DFT results

Compound  System  Method  Remark  ⁷¹Ga quadrupole coupling C_Q (eQV_zz/h) [MHz]
InGaZnO4 with an amorphous structure  Ga atom (bonded to 4 O; to 5 O without the defect; 2.27 Å from the defect) at an O vacancy holding one H (charge +1; as H on metal; the missing O was bonded to 3 In and 1 Ga; nearest metals In at 2.2 Å, Ga at 2.3 Å, In at 2.3 Å, In at 2.7 Å and Ga at 3.6 Å)  HSE06 on r²SCAN geometries  such values missed their lab check; a learned potential made the glass  3.7